| Formula | Symmetry | Case | Theory | Remark | Result |
|---|---|---|---|---|---|
| O$_4$SiTi | P6$_3$, #173 | under 12 GPa | DFT-PBE | doubtful | electron effective mass 3.51 electron masses |
| V4CN3 | Pm-3m | at 7.5 GPa | DFT (r2SCAN) | - | density of states within about 0.2 eV of the Fermi level 0.706 states/eV per atom; shear modulus (Hill average) 212.1 GPa; Young's modulus (Hill average) 533.1 GPa; elastic constant C11 747.8 GPa; elastic constant C12 174.7 GPa; elastic constant C44 173.1 GPa |
| Ca$_2$LaNaO$_{12}$Ti$_4$ | P$\bar{4}$2m, #111 | - | MACE-MPA-0 (machine-learned potential) | - | volume 11.7 Å³ per atom |
| ordered Ta$_{0.75}$Nb$_{0.25}$NO | Cm, #8 | ε$_{biax}$ = +2% in the (001) plane | DFT (r2SCAN) | - | theoretical smallest direct gap 2.546 eV |
| AlGaInN$_3$ | Imm2, #44 | ε$_{biax}$ = +2.4% in the (001) plane | HSE06@PBE | - | theoretical band gap 2.28 eV |
| NbAl | P-6m2 | - | DFT-PBE | - | density 5.740 g/cm³; mean distance to the nearest neighbour 2.873 Å; lattice constant a 2.939 Å; lattice constant c 4.637 Å; mean distance from the Nb site to its 12 nearest neighbours 2.906 Å |
| N$_2$SiZn | P3m1, #156 | -0.8% strain applied along the [1$\bar{1}$00] axis | PET-OMAD-S (machine-learned potential) | without LO-TO splitting | highest zone-center phonon 1004 cm⁻¹ |
| trirutile O$_6$Ta$_2$Zn | - | - | DFT-PBEsol | - | electron effective mass 0.92 electron masses |